According to HISS, TaMo2B2 (space group P4/mbm) has a density of states N(E) averaged over approximately E<sub>F</sub> ± 0.2 eV of 0.344 states/eV per atom.
At the PBEsol level, N<sub>2</sub>Sc<sub>3</sub>Sn<sub>2</sub>Ti (space group P3m1) shows a density of states N(E) averaged over approximately E<sub>F</sub> ± 0.2 eV of 0.385 states/eV per atom, a modulus of rigidity (Hill average) of 84.43 GPa, a Hill-averaged Young's modulus of 207.1 GPa, a second-order elastic constant C<sub>11</sub> of 241.4 GPa, a second-order elastic constant C<sub>12</sub> of 77.86 GPa and a second-order elastic constant C<sub>13</sub> of 62.33 GPa.